DFT results

According to r2SCAN, Ta<sub>2</sub>Au (Fmmm) has a width of the photon-energy range with hyperbolic dispersion of 0.00 eV and a mean interband ε″ (800–2500 nm) of 35.
At the r2SCAN level, Ti2CrIr (P4/mmm) shows an ε<sub>2</sub>^inter(3 eV) of 25 and an ε<sub>2</sub>^inter(5 eV) of 12.
According to r2SCAN, RbTlMoO<sub>4</sub> (P2<sub>1</sub>/m) has a r2SCAN band gap without spin-orbit coupling of 3.54 eV.
According to r2SCAN, Ti<sub>2</sub>Pt<sub>9</sub>Ge (P4/mmm) (remark: metallic, and in good metals electrons carry most of the heat) has a B/G of 2.90, a longitudinal sound velocity of 4.49 km/s, a shear sound velocity of 2.18 km/s, an average sound speed v<sub>avg</sub> of 2.45 km/s, a θ<sub>D</sub> of 295 K and a minimum lattice thermal conductivity κ<sub>min</sub> of 0.81 W/(m K).
According to r2SCAN, Sr<sub>2</sub>Ir<sub>2</sub>In<sub>3</sub> (C2/m) has an ε<sub>2</sub>^inter(3 eV) of 12 and an ε<sub>2</sub>^inter(5 eV) of 5.1.
According to r2SCAN, Sr<sub>3</sub>(BO<sub>3</sub>)As (P6<sub>3</sub>/mmc) has an n-type DOS effective mass of 0.29 mₑ, a conduction-band effective DOS at 300 K of 3.9e+18 per cm³, an energy difference between the first and second conduction bands of 0.36 eV, an effective mass of a hole (m*<sub>h</sub>) of 1.1 mₑ, a density-of-states mass m<sub>d</sub>* for holes of 6.3 mₑ and an effective density of states in the valence band at 300 K of 4e+20 per cm³.
According to r2SCAN, BaCaMgAu<sub>2</sub> (I-4m2) has a Bader volume averaged over Ba sites of 29.5 Å3, a Bader volume averaged over Ca sites of 15.1 Å3, a Bader volume averaged over Mg sites of 11.7 Å3 and a Bader volume averaged over Au sites of 42.0 Å3.
At the r2SCAN+rVV10 level, V<sub>4</sub>S<sub>9</sub>Br<sub>4</sub> (P4/nmm) shows a minimum S–S interatomic distance of 2.03 Å, a V–S nearest-neighbor distance of 2.38 Å and a V–Br nearest-neighbor distance of 2.61 Å.
According to r2SCAN, YH<sub>3</sub> (Fm-3m) has a plasma frequency ω<sub>p</sub> of 1.49 eV, an RMS Fermi velocity of 3.09 ×10⁵ m/s and a bulk resistivity × electron mean free path of 83.3 ×10⁻¹⁶ Ω m².
According to r2SCAN, Ba<sub>4</sub>AgGa<sub>3</sub> (Pmm2) has an average partial charge on barium by Bader partitioning of 1.06 e, an average partial charge on silver by Bader partitioning of -1.12 e and an average partial charge on gallium by Bader partitioning of -1.04 e.
At the r2SCAN level, ScZrCo<sub>4</sub> (F-43m) shows a zz component of the Sc electric-field-gradient tensor in its principal axis system of 0.00 ×10²¹ V/m², a zz component of the Zr electric-field-gradient tensor in its principal axis system of 0.00 ×10²¹ V/m², a zz component of the Co electric-field-gradient tensor in its principal axis system of -4.91 ×10²¹ V/m², an EFG asymmetry (Co) of 0.00, a Co NQCC (absolute value) of 49.9 MHz and a maximum cobalt nuclear quadrupole resonance (NQR) frequency of 10.7 MHz.
At the r2SCAN level, Mg<sub>3</sub>IrGa<sub>3</sub>Ge<sub>2</sub> (P-62m) shows an electron occupation of the 5d subshell per iridium atom of 8.3, an iridium 5d band centre (filled states only, Fermi level at zero) of -2.68 eV, an electron occupation of the 4s subshell per gallium atom of 1.2, a gallium 4s band centre (filled states only, Fermi level at zero) of -6.65 eV, an electron occupation of the 4p subshell per gallium atom of 2.4 and a gallium 4p band centre (filled states only, Fermi level at zero) of -3.96 eV.
At the r2SCAN shifted to the HSE06 gap level, NaLiCO<sub>3</sub> (P1) shows an E<sub>onset</sub> (direct absorption, α = 1/μm) of 7.46 eV, a computed E<sub>onset</sub> − E<sub>g</sub> of 0.82 eV, an E<sub>onset</sub> (direct absorption, α = 10/μm) of 8.39 eV, a direct contribution to the absorption coefficient at 589 nm of 0.00 per μm and a theoretical maximum power conversion efficiency of a 0.5 μm thick solar cell from direct absorption of 0.0 %.
At the r2SCAN+rVV10 shifted to the HSE06 gap level, C<sub>10</sub>H<sub>10</sub>N<sub>4</sub>NiS<sub>4</sub> (C2/c) shows a refractive index along the b axis at 589 nm of 0.00, a RI at 589 nm (along c) of 1.70 and a refractive index at 589 nm normal to the bc plane of 2.25.
At the r2SCAN+U level, MgNiPdF<sub>6</sub> (P4<sub>2</sub>nm) shows a band gap pressure coefficient of -3.7 meV/GPa, a computed V(dE_g/dV) of 0.40 eV, a computed logarithmic volume derivative of the minimum direct bandgap of 1.75 eV, a d ln M/d ln V of 0.04 and a bulk modulus of 110 GPa.
At the r2SCAN+U level, CaCo<sub>3</sub>Si<sub>4</sub>O<sub>12</sub> (P1) shows a m* of holes at 6° from the a-axis of 45 mₑ.